Simulation summary

When orthorhombic O8 Ta1 Tl1 V2 (Pnma) is calculated with r2SCAN meta-GGA, the formation energy is -2.55 eV/atom.